Simulation summary

the intermediate in the aqueous cleavage of the Si-C bond of SiF3-CH2OH (a cluster model of a low-k film, as made or after a plasma) by acid hydrolysis with H3O⁺ (3 further explicit waters, etchant at 1 mol/L, associative path; at this point: adduct) was studied in ωB97M-V/SMD//B3LYP-D4, where its Wiberg bond order between the central Si and the leaving C equals 0.73, its IAO partial charge of the central Si equals 1.92 e, its leaving C atom charge (IAO) equals -0.50 e and its Wiberg bond index of the newly formed Si–O bond equals 0.64. Ni$_{i}$ migration in Mo$_{3}$Si in Pm$\bar{3}$n, no. 223 was studied in RPBE on r2SCAN geometries (remark: not checked against measurements), where its migration energy for three-dimensional diffusion equals 0.49 eV and its highest saddle-point energy along the Ni diffusion path relative to bulk Ni equals 4.94 eV. Within RPBE//r2SCAN+rVV10, the reaction SiH3* → SiH2* + H* (decomposition of an adsorbed fragment; the group's H moves to a surface C atom that is bonded to its site) at two bonded surface atoms (C-SiH3 and bare C) on diamond(110) with H covering the rest of the surface (slab area 1.07 nm² per cell) (remark: r2SCAN+rVV10 missed its lab check on barriers; the reference surface relaxed to a lower form) is found to have a barrier height ΔE‡ of 0.96 eV and a backward energy barrier of 1.05 eV. The reaction Si3H8(g) → Si2H5* + SiH3* (dissociative adsorption; Si2H5 goes to the Si adatom and SiH3 to the Si rest atom) at an adatom and the nearest rest atom (bare Si and bare Si) on Si(111)-(2×2) with adatoms, clean (slab area 1.54 nm² per cell) was studied in HSE06-D3(BJ)//r2SCAN+rVV10 (remark: r2SCAN+rVV10 missed its lab check on barriers), where its activation energy from the adsorbed state equals 0.50 eV, its energy of the transition state with respect to the infinitely separated reactants equals -0.25 eV, its backward energy barrier equals 2.25 eV and its overall kinetic barrier (largest E$_{later}$ − E$_{earlier}$ over all pairs of states) equals 0.50 eV.